We ran a dielectric-dependent hybrid+SOC on the β-Ga2O3/β-AlIn0.25Ga0.75O3 heterojunction, coherently strained to (−201)-oriented β-AlIn0.5Ga0.5O3 (remark: this method failed a lab check: barrier for holes) and found that its valence band offset (β-Ga2O3 relative to β-AlIn0.25Ga0.75O3) is 0.0665 eV.
When a Gd5Si3 contact on Ge(111) is calculated with r2SCAN with HSE06 band edges (remark: 4f levels left out), the Schottky barrier height for electrons is 0.500 eV and the Schottky barrier height for holes is 0.153 eV.